When Ge3Si3N8 (space group R3) (-2.4% biaxial strain in the (10-10) plane, other dimensions held) is calculated with PBE0@PBE, the theoretical minimum direct band gap is 5.900 eV.
We ran PBE+D3(BJ) on Bi2Sb2S3Se3 (space group R3m) (+1.5% uniaxial strain along [1-100], other dimensions held) and found that its strain energy per atom is 1.546 meV atom⁻¹ and its uniaxial stress (+ tensile, − compressive) is 1.308 GPa.